Calculated properties

Q: What does r2SCAN+rVV10 give for pyridine adsorbed on bare cubic TaN(100), distorted (molecular adsorbate, areal density 0.65 nm⁻²) (remark: the thin slab distorts; the surface is metastable, as it has a lower form)?
A: The shortest bond from adsorbate C to surface Ta is 2.32 Å, the shortest bond from adsorbate N to surface Ta is 2.14 Å, the largest change in C-C bond length on adsorption is 0.105 Å, the largest change in C-N bond length on adsorption is 0.076 Å and the largest change in C-H bond length on adsorption is 0.011 Å.